Calculated properties

1. H at the Ir(111)/TiN(001) coincidence interface, areal solute density 1/1.02 nm⁻², commensurate 16:11 surface cells, θ = 4.3°, ε(TiN) = 3.6%, 0.3%: r2SCAN (remark: not checked against measurements; an idealized interface, with no sites tried inside the TiN) free-surface segregation energy from an interstitial site in bulk Ir (negative if bound) (solute on the Ir fracture surface) -1.53 eV